Simulation summary

Task: estimate the transition-state theory on optB88-vdW//r²SCAN+rVV10 result for the reaction [C4H9S]* + HfCp2Cl2 → Cl* + [C4H9S]Hf(C5H5)2Cl (HfCp2Cl2 = dichlorobis(cyclopentadienyl)hafnium) at a full inhibitor layer of butanethiol (bound by BuSH → C4H9S* + ½ H2; 6.1 per nm²) on bare Cu(111) slab (10 Pa gas pressure, 1.48 nm² cell) (remark: not checked against measurements; a structure isn't fully relaxed; an inhibitor lifts off the surface, over an unknown barrier; from a constrained structure, not a true saddle; its electronic state is in doubt; the final products' energy is unknown; with estimated vibrations).
Answer: log10(net TOF / s⁻¹) at 150 °C, without competing reactions -26.3, log10(net TOF / s⁻¹) at 250 °C, without competing reactions -21.5 and log10(net TOF / s⁻¹) at 350 °C, without competing reactions -18.2

Task: estimate the PBEsol ΔSCF on HSE06 geometries result for a Si atom (bonded to 4 C at 1.83 to 1.89 Å; 1.8 Å from the defect's centre; 1.4 Å into the 4H-SiC from the interface at the C face (000-1) of 4H-SiC) at a C dangling bond (backed by three Si) (charge 0; spin moment 1 μB; 1.0 Å into the 4H-SiC from the interface at the C face (000-1) of 4H-SiC) in a stack of atomistic model 3 of SiO2 on the basal planes of 4H-SiC (remark: atoms' shifts narrowly missed their lab check; one small model of the interface; the frozen core made Si's shifts 12% too large in test molecules).
Answer: initial-state contribution to the Si 2p core-level shift relative to the same atom without the defect -0.07 eV and contribution of final-state screening to the silicon 2p XPS shift compared with the same atom without the defect -0.06 eV

Task: estimate the harmonic transition-state theory on RPBE//rev-vdW-DF2 result for the elementary step CHCHCHCCCHO* + O* → CHCHCHCCCO* + OH* on Ru(10-11).
Answer: 200 °C forward rate constant per site at unit coverages, log10(k/s⁻¹) -7.4, 300 °C forward rate constant per site at unit coverages, log10(k/s⁻¹) -3.8, 400 °C forward rate constant per site at unit coverages, log10(k/s⁻¹) -1.3 and log10 of the backward rate constant in site⁻¹ s⁻¹ at 300 °C and unit coverages 1.6

Q: What does HSE06 on r²SCAN geometries give for an O atom (bonded to 2 In, 1 Ga and 1 Zn; 2.92 Å from the defect) at an O vacancy holding one H (charge +1; as H on metal; the missing O was bonded to 1 In, 1 Ga and 1 Zn; nearest metals Ga at 1.9 Å, Zn at 2.3 Å, In at 2.6 Å, Zn at 3.0 Å and In at 3.5 Å) in non-crystalline In–Ga–Zn oxide with [In]:[Ga]:[Zn] = 4:2:3 (remark: such values missed their lab check; a learned potential made the glass; the sign means little, as η is near 1)?
A: The ¹⁷O QCC (C_Q) is 1.90 MHz.

Task: estimate the a collision-limit estimate on r²SCAN-D4//PBE0-D3(BJ) result for the gas-phase reaction SnMe3Et → SnMe3 + Et (remark: not checked against measurements).
Answer: log10 of the upper limit to the high-pressure-limit rate constant (s⁻¹) at 200 °C -7.4, log10 of the upper limit to the high-pressure-limit rate constant (s⁻¹) at 300 °C -2.8 and log10 of the upper limit to the high-pressure-limit rate constant (s⁻¹) at 400 °C 0.5

Q: What does detailed balance with unit sticking on rev-vdW-DF2 give for adsorbed CH2CCHCCH on Al/Co-terminated CoAl(110) (remark: this method missed its lab check on binding energies)?
A: The log10 of the desorption rate constant in s⁻¹ at 200 °C is -26.8, the log10 of the desorption rate constant in s⁻¹ at 300 °C is -18.7 and the log10 of the desorption rate constant in s⁻¹ at 400 °C is -13.0.

Q: What does LAK on r²SCAN geometries give for an H atom (of a hydroxyl; nearest O at 0.993 and 1.84 Å; its O has Zn at 2.01 Å (which has 4 O), Ga at 2.15 Å (5 O), In at 2.30 Å (5 O)) at interstitial H (charge +1; as a hydroxyl; nearest metals Zn at 2.5 Å, Ga at 2.6 Å, Zn at 2.6 Å, In at 2.6 Å and In at 2.8 Å) in amorphous InGaZnO4 with a low mass density of 4.75 g cm⁻³ (remark: such values missed their lab check, which had only other elements; a learned potential made the glass)?
A: The electric quadrupole coupling constant C_Q of the ²H nucleus is 0.213 MHz and the asymmetry parameter η of the electric field gradient tensor is 0.02.

Q: What does HSE06 (partly with r²SCAN force constants) + T-matrix and Boltzmann transport give for a Mo_B center in BN (F-43m) (charge state +1, 2 unpaired electrons, free-carrier scattering neglected, defect concentration 1 × 10²⁰ cm⁻³) (remark: the same calculation in r2SCAN missed its lab check on dopants that give free carriers; the defect's scattering is probably a little low; leaves out scattering by the defect's spin or reorientation; from a small supercell, whose images affect the defect strongly)?
A: The lattice thermal conductivity at 300 K with defect scattering from force-constant changes only is 382 W/m·K.

Task: estimate the B2GP-PLYP-D3(BJ)//ωB97X-D3(BJ) result for the gas-phase dissociative electron attachment e⁻ + InF2(OH) → InF(OH) + F⁻ (remark: not checked against measurements).
Answer: thermodynamic threshold energy at 0 K 1.05 eV

Task: estimate the r²SCAN-D4//ωB97X-D3(BJ) result for the gas-phase dissociative electron attachment e⁻ + BH2(iPr) → BH(iPr)⁻ + H (remark: not checked against measurements; a ground state's spin is unsure).
Answer: thermodynamic threshold energy at 0 K 4.08 eV

Q: What does transition-state theory on HSE06-D3(BJ)//r²SCAN+rVV10 give for the reaction Ru(EtCp)2 → C14H17Ru* + H* (by C-H scission, and then H2O leaves to the gas; Ru(EtCp)2 = bis(ethylcyclopentadienyl)ruthenium) at a full inhibitor layer of acetic acid (bound by AcOH + OH* → C2H3O2* + H2O; 5.7 per nm²), less one molecule per cell, on wurtzite-type CoO(0001) surface with a bridging OH coverage of 5.7 nm⁻² (model of the native oxide of Co) (10 Pa gas pressure, 1.40 nm² cell) (remark: not checked against measurements; with estimated vibrations)?
A: The Arrhenius activation energy of the surface reaction starting from the adsorbed state at 250 °C is 1.68 eV, the log10 of the surface reaction rate constant relative to the adsorbed state, k in s⁻¹, T = 250 °C is -3.5, the log k_b (base 10, backward reaction, s⁻¹) at 250 °C is 11.7, the Arrhenius-form activation energy for release of the gaseous product from the surface at 250 °C is 1.14 eV, the log10 of the desorption rate constant of the gaseous product in s⁻¹ at 250 °C is 6.1 and the log10 of the reactive sticking probability at 250 °C is -20.7.

Q: What does LAK on r²SCAN geometries give for an O atom (bonded to 1 Ga and 2 Zn; 2.65 Å from the defect) at interstitial H (charge -1; as H on metal; nearest metals Zn at 1.7 Å, Zn at 1.7 Å, Zn at 2.6 Å, Ga at 2.6 Å and Zn at 3.4 Å) in amorphous ternary oxide containing gallium and zinc in a mole ratio of 1 to 2 (remark: such values missed their lab check; a learned potential made the glass; usually not the lowest form at this charge)?
A: The ¹⁷O QCC (C_Q) is 4.86 MHz.

Task: estimate the r²SCAN+rVV10 result for w-AlN:Lu with Lu at 33.3% of cation sites (Al32Lu16N48 SQS (one configuration), (0001) film strained biaxially by +2%, homogeneous +P to -P or reverse switching through the layered hexagonal structure) (remark: this method missed its lab check; real films switch at far lower fields).
Answer: forward intrinsic coercive field (maximum-slope estimate from the switching path) 20.2 MV/cm and backward-switching intrinsic E_c, from the steepest gradient of the energy–polarization path 20.3 MV/cm

Q: What does rev-vdW-DF2 give for Al(CH3CH(CH2)CH3)2(hfac) adsorbed on Al-terminated θ-CuAl2(001) (hfac: hexafluoroacetylacetonate)?
A: The ΔE_ZPE upon adsorption is -0.05 eV, the total net Bader charge summed over the adsorbate atoms is -1.90 e, the ΔΦ_ads at an area of 1.83 nm² per adsorbate is 0.25 eV and the upper end of the adsorbate's harmonic vibrational spectrum is 3082 cm-1.

Task: estimate the HSE06 on r²SCAN geometries result for an O atom (bonded to 1 Ga and 3 Zn; 3.57 Å from the defect) at an O vacancy holding one H (charge -1; as H on metal; the missing O was bonded to 1 In and 3 Zn; nearest metals Zn at 1.6 Å, Zn at 1.8 Å, In at 2.0 Å, Zn at 2.2 Å and Zn at 3.1 Å) in non-crystalline In–Ga–Zn oxide with [In]:[Ga]:[Zn] = 5:1:6 (remark: such values missed their lab check; a learned potential made the glass; it may ionize in a larger cell; metals trap two of the electrons, and in HSE06 such forms are almost never as stable as charge +1).
Answer: ¹⁷O QCC (C_Q) -4.04 MHz

Task: estimate the HSE result for a Ti_Ga center in GaN (charge 0, spin 1/2, about Cs symmetry, nucleus: Ga with 4 N at 1.93 to 1.95 Å, 3.23 Å from the atom with the most spin, mean of 2 alike) (remark: the isotropic part lacks core polarization).
Answer: smallest-magnitude principal value of the ⁶⁹Ga hyperfine tensor 58.0 MHz, intermediate-magnitude principal value of the ⁶⁹Ga hyperfine tensor 58.5 MHz and largest-magnitude principal value of the ⁶⁹Ga hyperfine tensor 65.2 MHz